Computed values

| Compound | Space group | Method | Result |
|---|---|---|---|
| PdNi3Mg4 | R-3m | r2SCAN | interband part of Im ε(ω) at a photon energy of 3 eV 12; interband part of Im ε(ω) at a photon energy of 5 eV 3.4 |
| Cs2Se2 | Pbam | r2SCAN+rVV10 shifted to the HSE06 gap | calculated energy difference ΔE (absorption onset minus band gap) 0.40 eV; direct optical absorption onset E_onset at 10 μm⁻¹ 2.89 eV; linear absorption coefficient (direct transitions, 589 nm) 0.00 per μm; limiting efficiency of a 0.5-micrometre-thick solar cell based on the direct absorption spectrum 8.9 % |
| ThMn4Cu3O12 | Im-3 | r2SCAN+U | spectral position of the reflectivity minimum 580 nm; reflectivity at the dip 15 % |
| La8SiAs5 | I-4 | r2SCAN+rVV10 | plasma frequency 2.16 eV; root-mean-square Fermi velocity 2.26 ×10⁵ m/s; ρλ 25.0 ×10⁻¹⁶ Ω m² |